DFT results

Calculations on trigonal BaAlSiH (space group P3m1) (-1% biaxial strain in the (0001) plane) with DFT-PBE (remark: doubtful) yield a ⟨ε∞⟩ of 13.93 and a polarization-averaged long-wavelength refractive index of 3.732. With DFT-PBE, we obtain for orthorhombic YSc2In2N5 (space group Immm) (+1.6% biaxial strain in the (001) plane) (remark: doubtful) a ⟨ε∞⟩ of 10.47 and a polarization-averaged long-wavelength refractive index of 3.236. With DFT-PBEsol, we obtain for orthorhombic TiO2 (titania) (space group Pnma) (-4.5% biaxial strain in the (001) plane) a ⟨ε∞⟩ of 4.412 and a polarization-averaged long-wavelength refractive index of 2.100. Measurements on unstrained TiO2 (phase not stated) find a refractive index of 2.58. Measurements on unstrained TiO2 (rutile, P42/mnm) find an electronic permittivity of 7.3 (square of refractive index). Calculations on cubic AlGa3P4 (space group P-43m) (+2.4% biaxial strain in the (001) plane) with DFT-PBEsol (remark: doubtful) yield a ⟨ε∞⟩ of 10.25 and a polarization-averaged long-wavelength refractive index of 3.201. Calculations on hexagonal CsMgBr3 (cesium magnesium tribromide) (space group P6_3/mmc) (on the lattice of CsCdBr3) with DFT-PBEsol yield a ⟨ε∞⟩ of 3.091, a polarization-averaged long-wavelength refractive index of 1.758 and an optical birefringence (extraordinary minus ordinary) of 0.019. With DFT-PBE, we obtain for orthorhombic Cd2ZnS3 (space group Imm2) (remark: doubtful) a ⟨ε∞⟩ of 6.162 and a polarization-averaged long-wavelength refractive index of 2.482. Calculations on rhombohedral BaSnF6 (barium hexafluorostannate) (space group R-3) with DFT-PBE yield a ⟨ε∞⟩ of 1.896, a polarization-averaged long-wavelength refractive index of 1.377 and an optical birefringence (extraordinary minus ordinary) of 0.004. Calculations on anatase-type ZrO2 (space group I41/amd) (+1% uniaxial strain along [001]) with DFT (LDA) yield a ⟨ε∞⟩ of 4.472, a polarization-averaged long-wavelength refractive index of 2.115 and an optical birefringence (extraordinary minus ordinary) of -0.048. Experiment gives unstrained ZrO2 (phase not stated) an electronic permittivity of 4.8 (refractive index squared), a refractive index of 2.05 (at 525 nm, approximate, for 500-550 nm) and a size of the birefringence of 0.07. Calculations on tetragonal BaMoSe4 (space group I4_1/a) with DFT-PBEsol (remark: doubtful) yield a ⟨ε∞⟩ of 9.648 and a polarization-averaged long-wavelength refractive index of 3.106. With DFT-PBE, we obtain for cubic Li3Bi (space group Fm-3m) (remark: doubtful) a ⟨ε∞⟩ of 13.33. Calculations on rhombohedral GaBNP (space group R3m) with PBE+D3(BJ) (remark: doubtful) yield a ⟨ε∞⟩ of 7.862. Calculations on B1 lead(II) telluride (-1% uniaxial strain along [001]) with DFT-PBE (remark: doubtful) yield a ⟨ε∞⟩ of 26.69 and a polarization-averaged long-wavelength refractive index of 5.166. Experimentally, unstrained PbTe (Fm-3m) has an electronic permittivity of 32.8 and a refractive index of 5.63 (long-wavelength electronic limit). With DFT-PBEsol, we obtain for ZnSe (space group F-43m) (on the lattice of ZnS) a ⟨ε∞⟩ of 7.169. Experiment gives unstrained ZnSe (zincblende, F-43m) an electronic permittivity of 6.1. Calculations on trigonal Mo4S5Se3 (space group P3m1) with PBE+D3(BJ) (remark: doubtful) yield a ⟨ε∞⟩ of 13.55 and a polarization-averaged long-wavelength refractive index of 3.681. Calculations on zinc-blende CdTe (space group F-43m) with PBE+D3 (remark: doubtful) yield a ⟨ε∞⟩ of 8.861 and a polarization-averaged long-wavelength refractive index of 2.977. In experiments on CdTe (F-43m), the electronic permittivity is 7.2 (zincblende, 300 K) and the refractive index is 2.8 (single crystal). Calculations on PbMgSSe (space group R3m) with DFT (LDA) yield a ⟨ε∞⟩ of 7.195, a polarization-averaged long-wavelength refractive index of 2.682 and an optical birefringence (extraordinary minus ordinary) of -0.002.